First-principles data

compound, system, method, shortest bond from adsorbate C to surface Rh [Å], longest C-C bond length within the adsorbate [Å], C-H bond length within the adsorbate [Å]
CHCHC(ads) on I-precovered Rh(111) with an I areal density of 3.0 × 10^14 cm⁻², simulation cell of 1.01 nm² in the surface plane, rev-vdW-DF2, 1.94, 1.44, 1.10